Calculated properties

Task: estimate the DFT (r2SCAN) result for Cd at the Σ5 (210)[001] symmetric tilt grain boundary in fcc Al (substituting on the most open Al site, one solute atom per 0.89 nm²) (remark: this method missed its lab check).
Answer: E_seg relative to a substitutional site in bulk Al (negative if bound) -0.54 eV